{"compound": "SrMgZn", "system": "(001) thin film, thickness: approx. 8 Å, indexing: ordered cell, substitution: Ca for outermost Sr", "method": "LDA+U", "remark": "doubtful", "work function Φ [eV]": 2.73}
{"compound": "LaRuSn", "system": "(001) film, about 10 Å thick (on the ordered crystal's own axes), with Lu for the outermost La", "method": "HSEsol", "work function Φ [eV]": 3.34}
{"compound": "Ba5Sr2", "space_group": "R-3m", "system": "(11-20) surface plane, 3.4 Å thick film", "method": "BEEF-vdW", "work function Φ [eV]": 2.38}
{"compound": "VMn5Ga4", "space_group": "P4/mmm", "system": "(110) surface plane, 6.0 Å thick film", "method": "DFT-PBEsol", "remark": "doubtful", "work function Φ [eV]": 4.79}
{"compound": "Pb3SnS4", "space_group": "C2/m", "system": "(010) surface plane, 10.4 Å thick film", "method": "DFT-PBEsol", "remark": "doubtful", "work function Φ [eV]": 4.10}
{"compound": "Hf2MnRh", "system": "(110) thin film, approx. thickness 9 Å, Fe instead of the outermost Mn", "method": "DFT-HSE06", "remark": "doubtful", "work function Φ [eV]": 4.31}
{"compound": "La2CuZnSi2", "space_group": "P-6m2", "system": "(11-20) surface plane, 8.3 Å thick film", "method": "DFT-r2SCAN", "work function Φ [eV]": 3.45}
{"compound": "Ti4TaAl5", "space_group": "P2/m", "system": "(110) surface plane, 5.2 Å thick film", "method": "v2-sregTM", "work function Φ [eV]": 3.83}
{"compound": "HgSn3SbAs", "space_group": "P21/m", "system": "(100) surface plane, 8.7 Å thick film", "method": "PBEsol+D3(BJ)", "work function Φ [eV]": 4.18}
{"compound": "Pd6Au5In", "space_group": "Immm", "system": "(001) surface, 12.5 Å film", "method": "r2SCAN+SOC", "work function Φ [eV]": 5.17}
{"compound": "Sc5Co4Ga", "space_group": "P4/mmm", "system": "(110) surface plane, 8.8 Å thick film", "method": "DFT-r2SCAN", "remark": "doubtful", "work function Φ [eV]": 3.85}
{"compound": "ZrTiSe2Te2", "system": "Br substituting for Te (site 4 of 4) in a sheet, 1 in 12", "method": "AM05", "remark": "doubtful", "work function Φ [eV]": 4.94}
{"compound": "YCoGa", "space_group": "P-62m", "system": "(10-10) surface, 17.9 Å film", "method": "BLYP", "work function Φ [eV]": 2.17}
{"compound": "Y5TiN6", "space_group": "C2/m", "system": "(010) surface plane, 10.1 Å thick film", "method": "DFT-r2SCAN", "work function Φ [eV]": 2.88}
{"compound": "RhPtPd2Ga2", "system": "(110) thin film, film thickness ~7 Å, plane indexed on the ordered lattice", "method": "DFT-r2SCAN", "work function Φ [eV]": 4.74}
{"compound": "Ti2NbCN2", "space_group": "I4/mmm", "system": "(001) surface plane, 12.8 Å thick film", "method": "r2SCAN+D3(BJ)-ATM", "work function Φ [eV]": 2.99}
{"compound": "Ti3CuZn2", "space_group": "P4/mmm", "system": "(110) surface, 5.9 Å film", "method": "DFT-PBEsol", "work function Φ [eV]": 3.92}
{"compound": "W2SnS4Se2", "system": "substitutional Cl impurity at the Se site (Cl_Se) (next to 1 Sn and 2 W) in a sheet, doped with 16.7% chlorine", "method": "DFT-PBEsol", "remark": "doubtful", "work function Φ [eV]": 4.96}
{"compound": "Zr6SnBi2", "space_group": "P-62m", "system": "(10-10) surface plane, 13.3 Å thick film", "method": "DFT-r2SCAN", "work function Φ [eV]": 3.62}
{"compound": "Ru3Co2", "space_group": "P-3m1", "system": "(10-10) surface plane, 6.8 Å thick film", "method": "DFT-r2SCAN", "remark": "doubtful", "work function Φ [eV]": 4.74}
{"compound": "LaZrPd2", "space_group": "P4/mmm", "system": "(110) surface plane, 9.5 Å thick film", "method": "DFT (LDA)", "work function Φ [eV]": 3.31}
{"compound": "RhTeBr", "space_group": "P3m1", "system": "sheet, 3 layers", "method": "DFT (LDA)", "remark": "doubtful", "work function Φ [eV]": 4.13}
{"compound": "SrFeN2", "system": "(110) thin film, thickness: approx. 9 Å, indexing: ordered cell, substitution: P for outermost N", "method": "DFT-HSE06", "work function Φ [eV]": 3.11}
{"compound": "beta-LiSn", "system": "(001) surface plane, 10.7 Å thick film", "method": "r2SCAN+SOC", "work function Φ [eV]": 3.84}
{"compound": "BaCo2N2", "system": "(101) thin film, film thickness ~8 Å, plane indexed on the ordered lattice", "method": "DFT-r2SCAN", "work function Φ [eV]": 3.35}
{"compound": "Mg2FeGa3", "space_group": "P63/mmc", "system": "(10-10) surface plane, 4.5 Å thick film", "method": "DFT-PBEsol", "work function Φ [eV]": 3.87}
{"compound": "Mn3Pt", "space_group": "Pm-3m", "system": "(311) surface, 4.3 Å film", "method": "DFT-r2SCAN", "remark": "doubtful", "work function Φ [eV]": 3.83}
{"compound": "HfMoN2", "space_group": "Pnma", "system": "(010) surface, 7.5 Å film", "method": "DFT-PBEsol", "work function Φ [eV]": 3.99}
{"compound": "TmIn3", "space_group": "Pm-3m", "system": "(111) surface, 5.3 Å film", "method": "DFT (LDA)", "work function Φ [eV]": 3.73}
{"compound": "ScTi2Ga4", "space_group": "I4/mmm", "system": "(101) surface plane, 4.2 Å thick film", "method": "BEEF-vdW", "work function Φ [eV]": 4.44}
{"compound": "SrMnSb2", "space_group": "P4/nmm", "system": "(100) surface, 4.4 Å film", "method": "DFT-r2SCAN", "remark": "not the ground state", "work function Φ [eV]": 3.93}
{"compound": "epsilon-FeSi-type nickel monosilicide", "system": "(001) surface plane, 11.2 Å thick film", "measured": "NiSi (Pnma): work function 4.84 eV (approximate value)", "method": "r2SCAN+rVV10", "work function Φ [eV]": 4.84}